Calculated properties

Formula & Method & Remark & Result & measured \\
\hline
P63cm GdInO3(10-10) on F-43m GaN(100) & r2SCAN+rVV10 with HSE06 band edges & 4f levels left out & E_v(GdInO₃) - E_v(GaN) -1.18 eV; E_c(GdInO₃) - E_c(GaN) -0.641 eV & - \\
R-3c AlF3(10-14) on P42/mnm SnO2(110), fit 3 & r2SCAN+rVV10 & - & work of separation per unit area 1.70 J m⁻²; minimum atom–atom distance between film and substrate 1.84 Å; interface dipole potential 1.84 eV & - \\
trigonal MgBr₂(0001)/rhombohedral NaYS₂(0001) & r2SCAN+rVV10 & - & work of separation per unit area 0.237 J m⁻²; minimum atom–atom distance between film and substrate 3.20 Å; interface dipole potential 0.235 eV & - \\
Ru(0001) bonded to La₂SiO₅(100) & r2SCAN+rVV10 with HSE06 band edges & - & electron barrier height 2.68 eV & - \\
Cr(110) bonded to β-gallia-structured Ga₂O₃(100) & r2SCAN+rVV10 & - & interface spacing 1.95 Å & - \\
HfSi₂/Si(110) Schottky junction & r2SCAN with HSE06 band edges & - & electron barrier height 0.486 eV; hole barrier height 0.633 eV & HfSi2 on Si: Schottky barrier for electrons 0.54 eV (n-type Si) \\
tetragonal Sn(110)/CdSb-type ZnAs(001) & r2SCAN+rVV10 & this method failed a lab check: work of separation & work of separation per unit area 0.821 J m⁻² & - \\
orthorhombic Si₂CN₄(100)/tetragonal MgF₂(100) heterostructure & r2SCAN+rVV10 with HSE06 band edges & - & E_v(Si₂CN₄) - E_v(MgF₂) 3.56 eV; E_c(Si₂CN₄) - E_c(MgF₂) -0.301 eV & - \\